First-principles data

LaAuAl3 in I4mm was studied in PBEsol with spin–orbit coupling, where its temperature coefficient of resistivity at 300 K equals 0.37 % per K, its volume resistivity at 77 K equals 2.4 micro-ohm cm, its 8 nm wire resistivity at 300 K along the best of three axes equals 39 micro-ohm cm, its current-weighted carrier mean free path ℓ (300 K) equals 16 nm, its Drude momentum relaxation time at 300 K equals 21 fs and its electronic thermal conductivity κe at 300 K estimated using the Wiedemann-Franz law equals 49 W/(m K). Within HSE06, the Sb 3d5/2 core level of AgSb2F12 in P-1 is found to have a VBM-referenced binding energy (BE) of 524.84 eV. Within r2SCAN, LiLa4AuO8 in Cmmm is found to have an rms displacement u_rms of Li along [100] at T = 298 K of 0.126 Å, a b-axis RMS displacement of Li at 298 K of 0.122 Å, an rms vibrational amplitude of lithium in the c direction at 298 K of 0.126 Å, an rms displacement u_rms of La along [100] at T = 298 K of 0.069 Å, a b-axis RMS displacement of La at 298 K of 0.069 Å and an rms vibrational amplitude of lanthanum in the c direction at 298 K of 0.069 Å. SrTaF7 in P2_1/m was studied in r2SCAN, where its temperature coefficient of the conduction band edge at 300 K (fixed lattice) equals -1.21 meV/K, its zero-point renormalization of the conduction band minimum at fixed lattice parameters equals -726 meV and its phonon-induced CBM shift at T = 300 K in a fixed cell equals -954 meV. Within r2SCAN with spin–orbit coupling, electrons in Zn2InGaO5 in P63/mmc is found to have an absolute Seebeck coefficient S(T = 900 K) at doping level N = 1e+18 cm⁻³ of -458 μV/K, an absolute Seebeck coefficient S(T = 900 K) at doping level N = 1e+19 cm⁻³ of -266 μV/K and an absolute Seebeck coefficient S(T = 900 K) at doping level N = 1e+20 cm⁻³ of -106 μV/K. Within HSE06 with spin–orbit coupling, mobile electrons in Sr6TeSe2S3 in C2/m is found to have an absolute Seebeck coefficient S(T = 300 K) at doping level N = 1e+18 cm⁻³ of -488 μV/K, an absolute Seebeck coefficient S(T = 300 K) at doping level N = 1e+19 cm⁻³ of -292 μV/K, an absolute Seebeck coefficient S(T = 300 K) at doping level N = 1e+20 cm⁻³ of -119 μV/K and an absolute Seebeck coefficient S(T = 300 K) at doping level N = 1e+21 cm⁻³ of -25 μV/K. Within r2SCAN+U, gamma-MnO2 in C2/m is found to have an rms displacement u_rms of Mn along [100] at T = 298 K of 0.051 Å, a b-axis RMS displacement of Mn at 298 K of 0.048 Å, an rms vibrational amplitude of manganese in the c direction at 298 K of 0.057 Å, an rms displacement u_rms of O along [100] at T = 298 K of 0.068 Å, a b-axis RMS displacement of O at 298 K of 0.060 Å and an rms vibrational amplitude of oxygen in the c direction at 298 K of 0.070 Å. Within HSE06 with spin–orbit coupling, holes in Ca2BN2Cl in Pnma is found to have an absolute Seebeck coefficient S(T = 900 K) at doping level N = 1e+18 cm⁻³ of 820 μV/K, an absolute Seebeck coefficient S(T = 900 K) at doping level N = 1e+19 cm⁻³ of 621 μV/K, an absolute Seebeck coefficient S(T = 900 K) at doping level N = 1e+20 cm⁻³ of 423 μV/K and an absolute Seebeck coefficient S(T = 900 K) at doping level N = 1e+21 cm⁻³ of 225 μV/K. Within r2SCAN+U, monoclinic FePO4 in P21/c (at 300 K) is found to have a lattice component of thermal conductivity (κl) of 2.4 W/(m K), a phonon thermal conductivity of the isotopically pure crystal of 2.4 W/(m K), a κph with boundary scattering for 100 nm grains of 1.8 W/(m K), a lattice thermal diffusivity of 1.2 mm²/s, an isochoric heat capacity per unit volume of 1.97 MJ/(m³ K) and a heat-capacity-weighted relative anharmonic linewidth (% of phonon frequency) of 3.7. Within r2SCAN with spin–orbit coupling, holes in Mg3In2Se6 in R3 is found to have an absolute Seebeck coefficient S(T = 600 K) at doping level N = 1e+18 cm⁻³ of 654 μV/K, an absolute Seebeck coefficient S(T = 600 K) at doping level N = 1e+19 cm⁻³ of 456 μV/K, an absolute Seebeck coefficient S(T = 600 K) at doping level N = 1e+20 cm⁻³ of 263 μV/K and an absolute Seebeck coefficient S(T = 600 K) at doping level N = 1e+21 cm⁻³ of 95 μV/K. Within r2SCAN, KZn4Sb3O12 in R3 (T = 600 K) is found to have an a-axis lattice thermal conductivity of a single 100 nm grain of 1.9 W/(m K), a κL along b in a single 100 nm grain of 1.9 W/(m K) and a phonon thermal conductivity in the c direction inside one 100 nm grain of 2.2 W/(m K). Within r2SCAN, Na3LiWO5 in P-1 is found to have a specific heat capacity at constant volume cV (T = 298 K) of 0.575 J g⁻¹ K⁻¹. wurtzite ZnTe in P63mc was studied in r2SCAN and r2SCAN+rVV10, where its ε∞ equals 7.64, its ε0 − ε∞ equals 2.34, its index of refraction (n) equals 2.76, its optical birefringence equals 0.029, its sub-gap reflectivity R equals 0.220 and its electronic polarisability equals 9.25 Å³ per formula unit. Experiment gives ZnTe (F-43m) a refractive index of 2.7 (n_infinity, electronic long-wavelength limit). Experiment gives ZnTe (zincblende, F-43m) an electronic permittivity of 7.3. Ba2SrRuO6 in I4/m (T = 300 K) was studied in r2SCAN, where its lattice thermal conductivity κL in the a direction equals 1.0 W/(m K), its lattice thermal conductivity along the b axis equals 1.0 W/(m K) and its lattice thermal conductivity along the c axis equals 1.0 W/(m K). Mobile electrons in MgTiN2 in Pnma was studied in HSE06 with spin–orbit coupling, where its absolute Seebeck coefficient S(T = 900 K) at doping level N = 1e+18 cm⁻³ equals -639 μV/K, its absolute Seebeck coefficient S(T = 900 K) at doping level N = 1e+19 cm⁻³ equals -441 μV/K, its absolute Seebeck coefficient S(T = 900 K) at doping level N = 1e+20 cm⁻³ equals -247 μV/K and its absolute Seebeck coefficient S(T = 900 K) at doping level N = 1e+21 cm⁻³ equals -92 μV/K. Within r2SCAN+rVV10, Ba4SeS3 in P2/m (T = 600 K) is found to have an a-axis lattice thermal conductivity of a single 100 nm grain of 1.3 W/(m K), a κL along b in a single 100 nm grain of 1.4 W/(m K) and a phonon thermal conductivity in the c direction inside one 100 nm grain of 1.6 W/(m K).